Computed values

According to r2SCAN meta-GGA, yavapaiite-type BaSnP2O8 has a hole polaron level depth (ε_pol − E_VBM) of 2.41 eV and an EST (hole) of 0.95 eV.

According to r2SCAN meta-GGA, LaO2H2Cl (P21/m) has a hole polaron level depth (ε_pol − E_VBM) of 2.55 eV and an EST (hole) of 0.68 eV.

At the r2SCAN meta-GGA level, LiBr·H2O (Cmcm) shows a hole polaron level depth (ε_pol − E_VBM) of 2.64 eV and an EST (hole) of 0.95 eV.

At the r2SCAN meta-GGA level, LiCsSO4 (Pnma) shows a hole polaron level depth (ε_pol − E_VBM) of 2.66 eV and an EST (hole) of 1.08 eV.

According to r2SCAN meta-GGA, K2PbP4O12 (I-4) has a hole polaron level depth (ε_pol − E_VBM) of 1.91 eV and an EST (hole) of 0.74 eV.

At the r2SCAN meta-GGA level, Al2Cs2Sb2O7 (P-3m1) shows a hole polaron level depth (ε_pol − E_VBM) of 1.61 eV and an EST (hole) of 0.68 eV.

At the r2SCAN+rVV10 level, BiYO2Br2 (P21/m) shows a hole polaron level depth (ε_pol − E_VBM) of 1.47 eV and an EST (hole) of 0.23 eV.

At the r2SCAN meta-GGA level, ZrCs2F6 (P-3m1) shows a hole polaron level depth (ε_pol − E_VBM) of 4.77 eV and an EST (hole) of 1.93 eV.

At the r2SCAN meta-GGA level, PrZr2F11 (Ibam) shows a hole polaron level depth (ε_pol − E_VBM) of 4.71 eV and an EST (hole) of 1.96 eV.

According to r2SCAN+rVV10, CdTlCl3 (Pnma) has a hole polaron level depth (ε_pol − E_VBM) of 1.16 eV, an EST (hole) of 0.27 eV and a hole polaron hopping barrier of 0.13 eV.

According to r2SCAN meta-GGA, PbSO3 (P21/m) has a hole polaron level depth (ε_pol − E_VBM) of 2.19 eV and an EST (hole) of 0.73 eV.

According to r2SCAN meta-GGA, liberite (BeLi2SiO4) has a hole polaron level depth (ε_pol − E_VBM) of 2.38 eV and an EST (hole) of 0.83 eV.

According to r2SCAN+rVV10, Li3TeO4H (P21/m) has a hole polaron level depth (ε_pol − E_VBM) of 1.14 eV and an EST (hole) of 0.40 eV.

At the r2SCAN+rVV10 level, KAs2F7 (P21/c) shows a hole polaron level depth (ε_pol − E_VBM) of 4.67 eV and an EST (hole) of 2.19 eV.

According to r2SCAN meta-GGA, KSb4F13 (I-4) has a hole polaron level depth (ε_pol − E_VBM) of 3.57 eV, an EST (hole) of 1.53 eV and a hole polaron hopping barrier of 0.56 eV.

According to r2SCAN meta-GGA, magnetoplumbite-type Al12CaO19 has a hole polaron level depth (ε_pol − E_VBM) of 1.89 eV and an EST (hole) of 0.64 eV.